First-principles data

r2SCAN run on Sc4Zr3Pt8 in Pm-3m, No. 221 finished: mass density = 11.95 g/cm³, cohesive energy = 6.31 eV/atom, DOS at the Fermi level = 0.617 per eV per atom
r²SCAN+rVV10 run on KLa3SnTe3 in P21/m, No. 11 finished: mass density = 5.41 g/cm³, cohesive energy = 4.65 eV/atom
r2SCAN run on CsLa2Te2F3 in R-3m, No. 166 finished: mass density = 5.72 g/cm³, energy relative to the most stable decomposition products = 105 meV per atom, cohesive energy = 5.00 eV/atom
r²SCAN+rVV10 run on Ca7AgCu6O12Cl4 in Amm2 finished: mass density = 4.56 g/cm³, energy relative to the most stable decomposition products = 37 meV per atom, cohesive energy = 4.77 eV/atom, DOS at the Fermi level = 0.13 per eV per atom
r2SCAN run on Y2NiSi3 in C2221, No. 20 finished: mass density = 4.83 g/cm³, energy relative to the most stable decomposition products = 19 meV per atom, cohesive energy = 5.37 eV/atom, DOS at the Fermi level = 0.37 per eV per atom
r2SCAN run on Al8VMo3N16H8 in P63/mmc, No. 194 finished: mass density = 3.84 g/cm³, energy relative to the most stable decomposition products = 93 meV per atom, cohesive energy = 4.99 eV/atom, DOS at the Fermi level = 0.05 per eV per atom
r2SCAN run on MnCuGe in P-62m, No. 189 finished: mass density = 7.28 g/cm³, energy relative to the most stable decomposition products = 9 meV per atom, cohesive energy = 3.78 eV/atom, DOS at the Fermi level = 0.24 per eV per atom
r2SCAN run on BaPtSn in P213, No. 198 finished: mass density = 8.20 g/cm³, energy relative to the most stable decomposition products = -92 meV per atom, cohesive energy = 4.62 eV/atom, DOS at the Fermi level = 0.20 per eV per atom
r2SCAN run on Mo2GeC in P63/mmc, No. 194 finished: mass density = 8.74 g/cm³, energy relative to the most stable decomposition products = 274 meV per atom, cohesive energy = 5.57 eV/atom, DOS at the Fermi level = 0.86 per eV per atom
r2SCAN run on RbMgAs in P4/nmm, No. 129 finished: mass density = 3.57 g/cm³, energy relative to the most stable decomposition products = -116 meV per atom, cohesive energy = 2.60 eV/atom
r2SCAN run on TiRe4Si in Cmmm, No. 65 finished: mass density = 16.07 g/cm³, cohesive energy = 6.98 eV/atom, DOS at the Fermi level = 0.26 per eV per atom
r2SCAN run on Li6CdGe3Te2S8 in C2, No. 5 finished: mass density = 3.27 g/cm³, energy relative to the most stable decomposition products = 16 meV per atom, cohesive energy = 3.45 eV/atom
r2SCAN run on lanthanum platinum borocarbide in I4/mmm, No. 139 finished: mass density = 11.53 g/cm³, energy relative to the most stable decomposition products = 22 meV per atom, cohesive energy = 6.59 eV/atom, DOS at the Fermi level = 0.34 per eV per atom
r²SCAN+rVV10 run on La6PdI8 in R-3 finished: mass density = 5.68 g/cm³, energy relative to the most stable decomposition products = 46 meV per atom, cohesive energy = 4.17 eV/atom, DOS at the Fermi level = 0.43 per eV per atom
r2SCAN run on Ba6V3SbO16 in R3m finished: mass density = 5.31 g/cm³, energy relative to the most stable decomposition products = 22 meV per atom, cohesive energy = 5.79 eV/atom
r2SCAN run on HgBeF4 in Cmcm, No. 63 finished: mass density = 6.41 g/cm³, energy relative to the most stable decomposition products = 20 meV per atom, cohesive energy = 3.83 eV/atom